Calculated properties

At the r2SCAN+rVV10 level, the reaction Co* + 2 Hacac(g) → Co(acac)2(g) + H2(g) at the added Co atom (originally bonded to 3 Co) on Co(0001) with an adatom (1.31 nm² cell) (remark: not checked against measurements; another spin state is close in energy) shows a ΔE_overall per atom removed of -0.52 eV.